According to GGA-PBEsol, the anatase phase of TiO2 (film with -2% equibiaxial strain in the (112) plane, C2/c symmetry, ideal anatase axes ordered a ≤ b, monodomain, cell fully clamped, 0 K) (remark: the same calculation in r2SCAN+rVV10 missed its lab check) has a minimum eigenvalue of the total (electronic + ionic) dielectric tensor of 27.4, a middle principal value of the diagonalised static permittivity tensor of 53.5 and a largest principal component of the total (electronic + ionic) static dielectric tensor of 63.3.